Simulation summary

With PBE+D3, we obtain for stannite copper cadmium tin sulfide (space group I-42m) (+2.4% biaxial strain in the (001) plane) a strain energy of 5.396 meV/atom and a direction-averaged in-plane stress σip (positive for tension) of 1.673 GPa.
Calculations on hcp thulium (space group P6_3/mmc) (+3% biaxial strain in the (0001) plane, other dimensions held) with CHGNet 0.3.0 (machine-learned potential) yield a strain energy of 16.68 meV/atom and a direction-averaged in-plane stress σip (positive for tension) of 2.787 GPa.
Calculations on monoclinic CoMo2S4 (space group C2/m) (+1.5% biaxial strain in the (001) plane, other dimensions held) with MACE-MPA-0 (machine-learned potential) yield a strain energy of 5.028 meV/atom and a direction-averaged in-plane stress σip (positive for tension) of 3.331 GPa.
Calculations on trigonal Al2GaInN4 (space group P3m1) (+1% uniaxial strain along [1-100]) with PET-OMAD-S (machine-learned potential) yield a strain energy of 0.838 meV/atom and a uniaxial stress (tension positive) of 2.308 GPa.